DFT results

We ran r²SCAN on Zr3CSbN [P-3m1] and found that its (ρλ)_max (worst transport axis) is 17.1 ×10⁻¹⁶ Ω m². When MnNi2Pt [P4/mmm] is calculated with r²SCAN, the (ρλ)_max (worst transport axis) is 10.4 ×10⁻¹⁶ Ω m² and the spin polarization of the current is 52 %. When HfGe2 (hafnium digermanide) [Fddd] is calculated with r²SCAN, the (ρλ)_max (worst transport axis) is 14.3 ×10⁻¹⁶ Ω m². We ran r2SCAN+rVV10 on Cu2GeTe3 [Imm2] and found that its (ρλ)_max (worst transport axis) is 153 ×10⁻¹⁶ Ω m². We ran r²SCAN on Pt2SnSb [P-6m2] and found that its (ρλ)_max (worst transport axis) is 18.9 ×10⁻¹⁶ Ω m². When Zr3GeCN [P-3m1] is calculated with r²SCAN, the (ρλ)_max (worst transport axis) is 21.0 ×10⁻¹⁶ Ω m². When RbPbMn2I8 [P-3] is calculated with r2SCAN+U+rVV10, the (ρλ)_max (worst transport axis) is 250 ×10⁻¹⁶ Ω m² and the spin polarization of the current is 100 %. We ran r2SCAN+rVV10 on PdAu2Sb6 [P-31m] and found that its (ρλ)_max (worst transport axis) is 21.0 ×10⁻¹⁶ Ω m².